First-principles data

a single Pd vacancy at the mixed Pd/Si-terminated Pd2Si(10-10) surface (Fe2P type) (unreconstructed surface, lowest-energy termination) was studied in r2SCAN (remark: this method missed its lab check on pure metals' adatoms; a lower path may exist; the crystal distorts easily, so it may depend on the cell), where its barrier height for migration crosswise to [001] equals 1.46 eV and its E_f + E_m, diffusion ⊥ [001], stoichiometric, 300 °C equals 1.76 eV.
The etch step *Ga + *AsH + HF(g) + HF(g) → *Ga-F + *AsH-H + HF(g) (HF splitting its H-F bond over Ga and AsH, with a second HF as the proton's relay) on GaAs(110), with one OH on each top Ga and one H on each top As (1.35 nm^2 surface supercell) was studied in transition-state theory on r2SCAN+rVV10 (remark: not checked against measurements; the products lie above the transition state; the surface is metastable, as it has a lower form), where its log10 of the surface reaction rate constant in s⁻¹ at 25 °C, from the adsorbed state equals -27.5, its log10 of the surface reaction rate constant in s⁻¹ at 250 °C, from the adsorbed state equals -10.0 and its log10 of the surface reaction rate constant in s⁻¹ at 600 °C, from the adsorbed state equals -0.7.
Within r2SCAN + transition-state theory, O-site vacancy in amorphous quaternary In–Ga–Zn–O, In:Ga:Zn = 3:2:1 (N = 174 atoms, sample 3) (remark: a learned potential made the glass; not checked against measurements; corrected for the glass's own relaxation) is found to have an Arrhenius E_a of defect diffusivity D, charge +2, 100–400 °C of 0.99 eV and a log D_0 (base 10, D_0 in cm²/s) from the Arrhenius relation D = D_0 exp(-E_a/kT), q = +2, 100 to 400 °C of -2.5.
the post-reaction complex of the ligand exchange InCl3 + Al(C2H5)3 → In(C2H5)Cl2 + Al(C2H5)2Cl in the gas phase (S = 0) was studied in PW6B95-D3(BJ)//ωB97X-D3(BJ) (remark: not checked against measurements), where its ΔH(298 K) relative to separated reactants equals -209.9 kJ mol⁻¹.